{"compound": "Cd3O2Cl2", "space_group": "P21/c, No. 14", "method": "r2SCAN", "averaged LO-phonon energy ELO [meV]": 31}
{"compound": "cesium calcium magnesium fluoride Cs4CaMg3F12", "space_group": "R-3m, No. 166", "system": "hole-type charge carriers", "method": "HSE06 with spin–orbit coupling", "remark": "The holes are so heavy that they may hop rather than move in bands, which the calculation assumes", "thermoelectric power at 600 K and a carrier density of 1e+18 cm⁻³ [uV/K]": 844, "thermoelectric power at 600 K and a carrier density of 1e+19 cm⁻³ [uV/K]": 645, "thermoelectric power at 600 K and a carrier density of 1e+20 cm⁻³ [uV/K]": 447, "thermoelectric power at 600 K and a carrier density of 1e+21 cm⁻³ [uV/K]": 247}
{"compound": "La2O2Se (lanthanum oxyselenide)", "space_group": "P63/mmc, No. 194", "method": "r2SCAN", "remark": "without LO-TO splitting", "ω_max(Γ) [cm^-1]": 519}
{"compound": "Ag2InBSe4", "space_group": "I-4", "method": "r2SCAN", "vibrational free energy F_vib at T = 50 K [meV atom⁻¹]": 31, "vibrational free energy F_vib at T = 100 K [meV atom⁻¹]": 25, "vibrational free energy F_vib at T = 200 K [meV atom⁻¹]": 0.0, "vibrational free energy F_vib at T = 298 K [meV atom⁻¹]": -35, "vibrational free energy F_vib at T = 600 K [meV atom⁻¹]": -185, "vibrational free energy F_vib at T = 1000 K [meV atom⁻¹]": -442}